Simulation summary

MoSi2-type Ti2Pd (No. 139), +0.75% equibiaxial strain in (110); GGA-PBEsol (remark: without LO-TO splitting); ω_max(Γ): 314 cm-1
Sc2HfN (No. 71), -2.4% equibiaxial strain in (001); r²SCAN; mean atomic volume: 17.5 Å^3/atom
Mg2PbSnTe4 (No. 10); r²SCAN; minimum optical phonon frequency ω_min at the Γ point (imaginary modes negative): 37.12 cm-1
Sr2Si3Ge (No. 25); GGA-PBEsol; average DOS within approximately ±0.2 eV of the Fermi level: 0.375 states/eV per atom; GH: 25.67 GPa; isotropic Young's modulus in the Voigt–Reuss–Hill (VRH) scheme: 65.65 GPa; isotropically averaged Drude plasma energy: 4.992 eV; directionally averaged resistivity–mean free path product: 15.71 10⁻¹⁶ Ω m²; Poisson's ratio (Voigt–Reuss–Hill average): 0.279
K2CdZrO4 (No. 82); optB86b-vdW (remark: doubtful: it includes the strain energy of another functional's geometry); formation energy per atom: -2.24 eV/atom
Li5PO (P4/mmm); r²SCAN (remark: doubtful: two programs disagree under PBEsol); static dielectric constant ε0: 29.2
TlKF2 (No. 166); r²SCAN; electron band mass: 0.63 m_e
HfNH (F-43m); RPA@r2SCAN; formation energy per atom: -1.21 eV/atom
NbV3Pd8 (No. 12); PET-MAD-S 1.6 (machine-learned potential); mean atomic volume: 14.5 Å^3/atom
CuAu-type AIS; vdW-DF; minimum optical phonon frequency ω_min at the Γ point (imaginary modes negative): 36.07 cm-1
ZnPbF6 (No. 148), uniaxial ε_[1-100] = +3%, ε⊥ = 0; r²SCAN; strain energy Es: 1.712 meV/atom; σ (uniaxial, tension positive): 1.274 GPa
W3TiN4 (No. 6); HSE; calculated band gap: 0.00 eV
InBAl3N5 (No. 160); GGA-PBEsol (remark: doubtful); mean electronic dielectric constant ε∞: 5.521; isotropically averaged refractive index n(λ → ∞): 2.350
Lu2Cl3I3 (No. 174), using the La2Cl3I3 cell parameters; HSE; calculated band gap: 4.03 eV
Sc6Sn2C (Fm-3m); r²SCAN; mean atomic volume: 20.7 Å^3/atom
Si2GeSn (Fmm2); PBE0; calculated min. direct gap: 1.438 eV